DFT results

Sc-P co-doped Pbcn HfO2 (6.25 cat.% Sc, 6.25 cat.% P), stress-free, one quasi-random Hf28Sc2P2O64 cell
functional: r2SCAN
remark: not checked against measurements
calculated band gap (counting any defect levels): 4.49 eV

(001) silicon with Hf0.5Zr0.5O2 over an interlayer of SiO2, Hf atom (bonded to 1 H at 1.82 Å and 5 O at 1.95 to 2.69 Å; bonded to the added H; 2.6 Å into the amorphous Hf0.5Zr0.5O2 from the SiO2/Hf0.5Zr0.5O2 interface nearest the channel's lower face) at interstitial H (charge -1; 1.6 Å into the amorphous Hf0.5Zr0.5O2 from the SiO2/Hf0.5Zr0.5O2 interface nearest the channel's lower face) in a stack
functional: HSE06 ΔSCF
remark: atoms' shifts narrowly missed their lab check; one small model of the interface; includes a wider rearrangement of the stack; without the defect, a final state kept from drawing electrons into an empty level; a final state kept from drawing electrons into an empty level; the frozen core made Hf's shifts 21% too large in test molecules
Hf 4f binding energy shift with respect to the same atom without the defect: -0.70 eV

P_1 on clean GaN(10-10)
functional: transition-state theory on rev-vdW-DF2 with r2SCAN+rVV10's prefactor
remark: the same calculation in r2SCAN+rVV10 missed its lab check on barriers; the search for paths was incomplete
hopping rate per path in the easiest direction at 25 °C: 8e-09 s⁻¹
hopping rate per path in the easiest direction at 100 °C: 0.00012 s⁻¹
hopping rate per path in the easiest direction at 250 °C: 7.3 s⁻¹
hopping rate per path in the easiest direction at 400 °C: 3300 s⁻¹

(-111) facet of monoclinic HfO2 hydroxylated to 2.3 terminal and 2.3 bridging OH sites per nm², band of the rock of CH3 bonded to C (mixed with the twist of CH2 bonded to Al and C; the higher in wavenumber of 2 such; one mode per cell) at the reacting site after the step O-H* + AlEt3 → O-AlEt2* + C2H6, 1.3 nm² cell
functional: r2SCAN+rVV10
remark: the product may have lower forms
contribution of the assigned motion to the band: 39 %

amorphous In-Zn-O with In:Zn = 1:2, O atom (bonded to 3 In and 1 Zn; 3.46 Å from the defect) at an O vacancy holding one H (charge -1; as H on metal; the missing O was bonded to 2 In and 2 Zn; nearest metals Zn at 1.9 Å, In at 2.1 Å, Zn at 2.4 Å, In at 2.5 Å and Zn at 2.9 Å)
functional: HSE06 on r2SCAN geometries
remark: such values missed their lab check; a learned potential made the glass; it may ionize in a larger cell; metals trap two of the electrons, and in HSE06 such forms are almost never as stable as charge +1; includes a lasting rearrangement of the glass; the sign means little, as η is near 1
nuclear quadrupole coupling constant C_Q of ¹⁷O: -2.92 MHz

third transition state in the aqueous cleavage of the Si-O bond of SiF3-OAl(OH)3⁻ (a cluster model of a silicate of Al) by water, 3 further explicit waters, in pure water, associative path; at this point: H transfer
functional: B3LYP-D4/C-PCM
Si-O bond distance (bond to the leaving group): 1.680 angstrom
magnitude of the imaginary vibrational frequency: 600 cm^-1

metathesis reaction In(CH3)3 + SiF4 → In(CH3)2F + SiF3CH3 in the gas phase
functional: transition-state theory with Eckart tunneling on r2SCAN-D4//ωB97X-D3(BJ)
remark: not checked against measurements
log10 k at 100 °C (high-pressure limit, k in cm³ molecule⁻¹ s⁻¹): -22.4
log10 k at 200 °C (high-pressure limit, k in cm³ molecule⁻¹ s⁻¹): -20.8
log10 k at 300 °C (high-pressure limit, k in cm³ molecule⁻¹ s⁻¹): -19.7
log10 k at 400 °C (high-pressure limit, k in cm³ molecule⁻¹ s⁻¹): -18.9

NbI5 adsorbed on Si-terminated NbSi2(10-12) precovered with 3.3 N(CH3)2 per nm², 1.53 nm² cell
functional: RPBE//rev-vdW-DF2
remark: the same calculation in rev-vdW-DF2 missed its lab check on clean surfaces; the search may have missed a lower arrangement of the layer
E_ads (negative if bound): 0.82 eV